First-principles data

## cesium barium mercury fluoride (Cs2BaHg2F4) (#12)
evGW0 from r2SCAN results
smallest direct gap from eigenvalue self-consistent GW0: 4.05 eV

## α-quartz GeO2 (#152)
evGW0 from r2SCAN results
smallest direct gap from eigenvalue self-consistent GW0: 7.17 eV
lab value: band gap = 6.6 eV (hexagonal, quartz type)